According to DFT-PBE, the Na4SnS4 (001) surface (P-421c) (14.0 Å thick) has an electron affinity of 3.85 eV.
According to HSE06@PBE, a sheet of InTe has an electron affinity of 3.46 eV.
At the DFT (LDA) level, the ordered In0.25Ga0.5Al0.25Sb (11-20) surface (P3m1) (4.4 Å thick) shows an electron affinity of 3.96 eV.
At the BLYP level, a free-standing 2D crystal of ordered HfSe0.75S1.25 (Cm) (2 ML) (remark: doubtful) shows an electron affinity of 4.94 eV.
According to DFT-r2SCAN, the HfSiO4 (010) surface (Cmmm) (6.5 Å thick) has an electron affinity of 4.92 eV.
According to HSE06@PBE, a sheet of Ga8Se7S (Cm) (1 layer) (remark: doubtful) has an electron affinity of 3.47 eV.
At the DFT (LDA) level, the Ge5Si2C (11-20) surface (P3m1) (3.8 Å thick) shows an electron affinity of 4.38 eV.
According to DFT-PBE, a (100) film of Ga4AlP5 (about 9 Å thick ({310} on the underlying cubic axes), with B for the outermost Ga) has an electron affinity of 4.60 eV.
At the DFT-PBEsol level, the (11-20) surface of Rb2PtC2 (P-3m1) (8.2 Å film) shows an electron affinity of 1.89 eV.
At the PBEsol+D3(BJ) level, the InBP2 (11-20) surface (R3m) (7.3 Å thick) shows an electron affinity of 4.35 eV.
According to DFT-PBE, the KAlMo2O8 (10-10) surface (P-3m1) (4.9 Å thick) has an electron affinity of 5.82 eV.
At the optB86b-vdW level, a free-standing 2D crystal of MoSeS (C2/m) (2 ML) shows an electron affinity of 4.27 eV.
At the DFT (LDA) level, the KNO3 phase IV (010) surface (5.3 Å thick) shows an electron affinity of 2.88 eV.
According to PBE+D3(BJ), a free-standing 2D crystal of ordered In0.5Ga0.5Se0.5Te0.5 (P3m1) (1L nanosheet) (remark: doubtful) has an electron affinity of 3.68 eV.
At the DFT-PBEsol level, a free-standing 2D crystal of Bi2InSbS2Te4 (remark: doubtful) shows an electron affinity of 4.46 eV.
At the DFT (LDA) level, the In2AlAsSb2 (010) surface (Imm2) (13.2 Å thick) shows an electron affinity of 4.30 eV.
According to DFT-HSE06, a free-standing 2D crystal of Bi2Sb4TeSe8 has an electron affinity of 4.87 eV.
According to rev-vdW-DF2, a free-standing 2D crystal of MnTiI6 (R3) (2 ML) has an electron affinity of 5.35 eV.
According to DFT-r2SCAN, a free-standing 2D crystal of Hf3S5Se (R3) (2 ML) has an electron affinity of 5.08 eV.
At the DFT-PBEsol level, the (110) surface of chalcopyrite CuInSe2 (I-42d) (8.2 Å film) shows an electron affinity of 4.38 eV. Experimentally, CuInSe2 (chalcopyrite, I-42d) has an electron affinity of 4.58 eV (300 K).
At the PBE+D3(BJ) level, a free-standing 2D crystal of As2O3 (Fdd2) (1L nanosheet) shows an electron affinity of 2.09 eV.
At the WC level, the Bi2Se3 (100) surface (Pnma) (11.7 Å thick) shows an electron affinity of 4.36 eV.
At the DFT-PBE level, a free-standing 2D crystal of ordered Mo0.5W0.5S2 shows an electron affinity of 4.01 eV.
At the HSE06@PBE level, the SrAgSF (100) surface (P4/nmm) (6.1 Å thick) shows an electron affinity of 2.77 eV.
At the HSE06@PBE level, the GaBP2 (11-20) surface (R3m) (7.0 Å thick) shows an electron affinity of 4.33 eV.
At the HSE03 level, the ordered Cd0.4Hg0.2Zn0.4S (11-20) surface (R3m) (8.0 Å thick) shows an electron affinity of 4.09 eV.
At the DFT-HSE06 level, a free-standing 2D crystal of ordered Hf0.5Zr0.5SSe shows an electron affinity of 4.98 eV.
At the DFT-HSE06 level, the (0001) surface of α-quartz SiO2 (P3221) (9.2 Å film) shows an electron affinity of 4.39 eV. As measured, SiO2 (phase not stated) has an electron affinity of 0.9 eV.
According to PBE0@PBE, the antifluorite Na2Te (111) surface (16.4 Å thick) has an electron affinity of 1.32 eV.
According to PBE+D3(BJ), a free-standing 2D crystal of ordered Hf0.5Ti0.5S3 (Pm) (2 ML) (remark: doubtful) has an electron affinity of 5.50 eV.
According to DFT (LDA), the Hg2ZnSeTe2 (100) surface (Imm2) (4.4 Å thick) has an electron affinity of 3.82 eV.
According to PW91, the TiVO4 (100) surface (Cmmm) (6.5 Å thick) has an electron affinity of 5.53 eV.